| crystal | space group | system | functional | surface formation energy with respect to the bulk and H₂ molecules [J m-2] |
|---|---|---|---|---|
| SiGe | Pmma | (100) surface, 4.0 Å film, hydrogen-capped | PET-OMat-S (machine-learned potential) | 0.151 |